Simulation summary

According to DFT-PBEsol, Zr₂CS MAX phase (ε_biax = +2.4% in the (112̄0) plane) has an electronic density of states near the Fermi level (within about 0.2 eV) of 0.198 states/eV per atom, an energy relative to the unstrained structure of 19.27 meV atom⁻¹ and a mean biaxial stress (tension positive) of 8.405 GPa. According to DFT-PBEsol, KSbO₂S (P4mm) (remark: doubtful) has an electronic density of states near the Fermi level (within about 0.2 eV) of 0.303 states/eV per atom. At the DFT-r2SCAN level, Pb₃Si₅ (Pmm2) (ε_biax = -2% in the (001) plane) shows an electronic density of states near the Fermi level (within about 0.2 eV) of 0.243 states/eV per atom and a mean biaxial stress (tension positive) of -1.417 GPa. According to DFT-PBEsol, ordered Zr₀.₅Ti₀.₅Cu (Amm2) (ε_biax = -0.8% in the (100) plane) has an electronic density of states near the Fermi level (within about 0.2 eV) of 1.194 states/eV per atom, a Fermi velocity averaged over the Fermi surface of 1.872 10⁵ m/s, an energy relative to the unstrained structure of 1.508 meV atom⁻¹ and a mean biaxial stress (tension positive) of -1.470 GPa. According to rev-vdW-DF2, GeHfCSn (R3m) has an electronic density of states near the Fermi level (within about 0.2 eV) of 0.382 states/eV per atom and a Fermi velocity averaged over the Fermi surface of 7.060 10⁵ m/s. At the DFT-PBE level, ordered Sn₀.₅Ge₀.₅ (I4̄m2) (at p = 2 GPa) shows an electronic density of states near the Fermi level (within about 0.2 eV) of 0.412 states/eV per atom and a Fermi velocity averaged over the Fermi surface of 12.82 10⁵ m/s. At the DFT-r2SCAN level, NiCu2Zn (P4/mmm) (+1.5% uniaxial strain along [001]) shows an electronic density of states near the Fermi level (within about 0.2 eV) of 0.273 states/eV per atom, an energy relative to the unstrained structure of 1.025 meV atom⁻¹ and a uniaxial stress (tension positive) of 1.884 GPa. According to DFT-r2SCAN, L12 Fe₃Pt (at p = 9 GPa) has an electronic density of states near the Fermi level (within about 0.2 eV) of 0.964 states/eV per atom, a spin polarisation near the Fermi level of -68.89 % and a maximum spin magnetic moment on a single atom of 2.982 μB. In the lab, Fe3Pt (ordered fcc, Pm-3m) at ambient pressure shows an ordered moment of 2.7 μB (for Fe). According to DFT-r2SCAN, GaSb (I4̄m2) (at p = 1.5 GPa) has an electronic density of states near the Fermi level (within about 0.2 eV) of 0.346 states/eV per atom and a Fermi velocity averaged over the Fermi surface of 13.06 10⁵ m/s. According to DFT (LDA), MnCoPtNi (Pmm2) (-0.5% biaxial strain in the (100) plane) has an electronic density of states near the Fermi level (within about 0.2 eV) of 1.444 states/eV per atom, a Fermi velocity averaged over the Fermi surface of 1.941 10⁵ m/s, a spin polarisation near the Fermi level of -0.34 % and a maximum spin magnetic moment on a single atom of 3.010 μB. According to r2SCAN+rVV10, Zr₃N₂ (R3m) has an electronic density of states near the Fermi level (within about 0.2 eV) of 0.688 states/eV per atom. According to DFT (LDA), Al2B3N4Sb (Cm) (at 4.5 GPa) has an electronic density of states near the Fermi level (within about 0.2 eV) of 0.099 states/eV per atom. At the optB88-vdW level, AsB3 (Cm) shows an electronic density of states near the Fermi level (within about 0.2 eV) of 0.281 states/eV per atom and a Fermi velocity averaged over the Fermi surface of 5.288 10⁵ m/s. According to DFT-PBE, Hf₃Al₅ (Pmmm) has an electronic density of states near the Fermi level (within about 0.2 eV) of 0.473 states/eV per atom. According to PBEsol+SOC, GeTiCSn (P3m1) (in the GeSiCSn lattice) (remark: doubtful) has an electronic density of states near the Fermi level (within about 0.2 eV) of 0.360 states/eV per atom. According to PW91, ordered HfSi₀.₅Ge₀.₅ (Pmmm) has an electronic density of states near the Fermi level (within about 0.2 eV) of 0.439 states/eV per atom. According to DFT-PBEsol, Mn₂Zn₂N (Cmmm) (remark: not the ground state) has an electronic density of states near the Fermi level (within about 0.2 eV) of 0.741 states/eV per atom, a spin polarisation near the Fermi level of -45.33 % and a maximum spin magnetic moment on a single atom of 1.735 μB. According to DFT-PBE, B2 MgY has an electronic density of states near the Fermi level (within about 0.2 eV) of 1.265 states/eV per atom, a Fermi velocity averaged over the Fermi surface of 2.909 10⁵ m/s, a Voigt–Reuss–Hill shear modulus of 21.14 GPa, an aggregate Young's modulus Y (VRH) of 54.26 GPa, an elastic constant C11 of 52.86 GPa and an elastic constant C12 of 36.20 GPa. Experiment gives it a shear modulus of 26.8 GPa (Voigt average from measured stiffnesses), a C11 of 53.3 GPa and a C12 of 36.4 GPa. According to DFT-r2SCAN, IrCoGeSi (P2₁) (uniaxial strain ε = -2% along [001]) (remark: doubtful: the average over energy may be far from the value at the Fermi level itself, and can even change the other way) has an electronic density of states near the Fermi level (within about 0.2 eV) of 0.308 states/eV per atom. According to DFT (LDA), Zn2Sb (P4/nmm) (on the lattice of Cu2Sb) has an electronic density of states near the Fermi level (within about 0.2 eV) of 0.326 states/eV per atom. According to PBE+D3(BJ), bcc Ca has an electronic density of states near the Fermi level (within about 0.2 eV) of 1.445 states/eV per atom, an elastic constant C11 of 17.18 GPa, an elastic constant C12 of 18.67 GPa and an elastic constant C44 of 13.00 GPa. At the DFT-PBEsol level, AgCuAl2 (P-6m2) shows an electronic density of states near the Fermi level (within about 0.2 eV) of 0.254 states/eV per atom and a Fermi velocity averaged over the Fermi surface of 8.884 10⁵ m/s. At the PBEsol+D3(BJ) level, AgSbTe₂ (P4/mmm) (remark: doubtful) shows an electronic density of states near the Fermi level (within about 0.2 eV) of 0.422 states/eV per atom and a Fermi velocity averaged over the Fermi surface of 5.409 10⁵ m/s. At the DFT-r2SCAN level, rock-salt InAs shows an electronic density of states near the Fermi level (within about 0.2 eV) of 0.535 states/eV per atom and a Fermi velocity averaged over the Fermi surface of 8.003 10⁵ m/s.